HSE06 on r2SCAN geometries run on amorphous InGaZnO4 (cooled at 3 K/ps), O atom (bonded to 1 In and 2 Ga at 1.82 to 2.22 Å), defect-free, quenched sample 8 (remark: such values missed their lab check; a learned potential made the glass) finished: NQCC C_Q for ¹⁷O = 5.22 MHz